First-principles data

Al(dmap)(CH3)2 adsorbed on Ni(111), dmap: 1-dimethylamino-2-propoxide by RPBE//rev-vdW-DF2 (remark: the same calculation in rev-vdW-DF2 missed its lab check) => adsorption energy (negative if bound) 0.41 eV, formation energy (against Al(s), CH4(g), H2O(g), NH3(g) and H2(g)) 6.22 eV
amorphous SiO2 with 4.1 OH per 100 Å² of surface, (cyclopentadienyl)tris(dimethylamido)hafnium adsorbed on a full inhibitor layer of benzotriazole (bound by benzotriazole + OH* → C6H4N3* + H2O; 2.1 per nm²), less one molecule per cell,, in-plane cell area 1.45 nm², pressure of the gas 10 Pa by transition-state theory on r²SCAN+rVV10 (remark: not checked against measurements; one patch of a glass that a learned potential made; the reference layer relaxed to a lower form; the slab has a lower form; with estimated vibrations) => log10 of the equilibrium fractional coverage by the intact molecule, ignoring reactions (250 °C) -6.9
rutile TiO2 in P42/mnm, Al on Ti's site, charge 0, spin 1/2, about C1 symmetry, nucleus: O with 3 Ti at 1.90 to 2.02 Å, 2.77 Å from the atom with the most spin, mean of 2 alike by r²SCAN on HSE06 geometries (remark: in a test radical the isotropic part was over 25% off the all-electron value) => isotropic ¹⁷O hyperfine coupling a -6.09 MHz, axial ¹⁷O hyperfine coupling b (A∥ = a + 2b) -5.14 MHz
clean Mo(110), ordered monolayer of the phosphonic acid C18H39O3P (R-PO(OH)2 → RPO3H* + ½ H2, R = octadecyl) by BEEF-vdW on rev-vdW-DF2 geometries (remark: this kind of calculation missed its lab check) => packing density with the lowest energy per molecule (out of 3.58, 4.09 and 4.77) 4.77 molecules/nm²
Ti(N(CH3)2)Cl2 adsorbate on the Al-terminated Al3Ti(110) slab by rev-vdW-DF2 (remark: this method missed its lab check) => formation energy (against Ti(s), CH4(g), NH3(g), HCl(g) and H2(g)) -3.02 eV
zincblende Ge0.5Si0.5, Ca_Si, ordered supercell, defect charge -2, Ca displaced from the lattice site after relaxation by DFT-r2SCAN => on-site force constant of Ca (softest direction) 4.1 eV/Å², on-site force constant of Ca (intermediate direction) 4.1 eV/Å², on-site force constant of Ca (stiffest direction) 9.8 eV/Å²
N2O at the H-terminated 4H-SiC(0001) surface, one H atom per topmost Si, molecular adsorption, coverage 1.02 nm⁻² by rev-vdW-DF2//r²SCAN+rVV10 (remark: not checked against measurements; at best metastable, as a reacted form is lower in r2SCAN+rVV10) => adsorption energy (negative if bound) -0.12 eV
gaseous Rh(CO)3(NO), name: tricarbonyl(nitrosyl)rhodium by ωB97M-V//ωB97X-D3(BJ) (remark: not checked against measurements) => vertical electron affinity 0.59 eV
an O vacancy holding one H in amorphous In-Ga-Zn oxide (In:Ga:Zn = 3:1:1), charge +1, with H bonded to In at 1.82 Å, In at 1.99 Å, and 2.48 Å from the nearest O by DFT-r2SCAN (remark: a learned potential made the glass; this method's wavenumbers just missed their lab check) => highest harmonic wavenumber of H 1595 cm-1, Bader charge of H -0.43 e
gaseous Ti(O)H2, name: dihydridooxotitanium by ωB97M-V//ωB97X-D3(BJ) (remark: not checked against measurements) => vertical ionization energy 10.76 eV, vertical electron affinity 1.34 eV, adiabatic electron affinity 1.80 eV, anion vertical detachment energy 2.13 eV
structurally rearranged amorphous Si3N4 surface bearing NH2 and NH groups, one impact of a neutral 25 eV Ar atom, incident along the normal, aimed at a point 0.1 Å from the middle of the widest gap between the top atoms, on a line that passes 1.87 Å from H 2.1 Å below the top and 0.54 Å from N 3.1 Å below the top, slab at 0 K, depths below the host's highest atom, negative above it by r²SCAN molecular dynamics (remark: the total energy wasn't well conserved; one trajectory, not a mean; a learned potential made the glass) => gain in potential energy (at 40.5 fs) 12.09 eV, gain in potential energy (at 56.4 fs) 16.59 eV, gain in potential energy (at 134.4 fs) 11.62 eV, gain in potential energy (at 194.3 fs) 9.20 eV, gain in potential energy (at 239.2 fs) 7.95 eV, gain in potential energy (at 298.7 fs) 6.44 eV
neutral Be atom interacting with a neutral Si atom in vacuum, pair energy minus the sum of the isolated-atom energies, lowest state found by scalar-relativistic Hartree-Fock (remark: not checked against measurements) => interaction energy (0.05 Å apart) 11515.6 eV, interaction energy (0.07 Å apart) 7367.4 eV, interaction energy (0.1 Å apart) 4398.4 eV, interaction energy (0.125 Å apart) 3094.4 eV, interaction energy (0.15 Å apart) 2283.4 eV, interaction energy (0.2 Å apart) 1384.1 eV
clean Ru(0001), reaction HfCl4 → HfCl3* + Cl* at a full inhibitor layer of C6H6 (bound by C6H6 → C6H6*; 2.5 per nm²), in-plane cell area 1.57 nm², pressure of the gas 10 Pa by transition-state theory on optB88-vdW//r²SCAN+rVV10 (remark: not checked against measurements; the inhibitors move aside, over an unknown barrier; with estimated vibrations) => Arrhenius activation energy of the reaction from the adsorbed state (250 °C) 1.03 eV, log10 of the rate constant of the reaction from the adsorbed state in s⁻¹ (250 °C) 2.1, log10 of the reverse rate constant in s⁻¹ (250 °C) 8.7, log10 of the forward rate per site in s⁻¹, ignoring the reverse reaction (250 °C) -5.6
loss of neutral PH3 from YCl3(PH3)⁻ to form YCl3⁻ in the gas phase by ωB97M-V//ωB97X-D3(BJ) (remark: not checked against measurements) => dissociation energy at 0 K 0.24 eV
the gas-phase reaction SiCl(CH3)3 + Si(OCH3)(OSiH3)3 → Si(CH3)3(OSi(OSiH3)3) + CH3Cl, second reactant: a molecular model of a methoxy group; surface modeled: silica by PW6B95-D3(BJ)//ωB97X-D3(BJ) (remark: not checked against measurements) => reaction enthalpy at 298 K -43.9 kJ/mol
one N atom replacing one O atom in a-InGaZnO4, O site, original bond lengths 1.89 Å (Ga), 2.07 Å (Zn), 2.13 Å (In), 2.15 Å (Zn) by DFT-HSE06 (remark: a learned potential made the glass; not checked against measurements, and a related check on crystals missed; a single hole may be bound too weakly; one site in one model) => effective correlation energy U 0.03 eV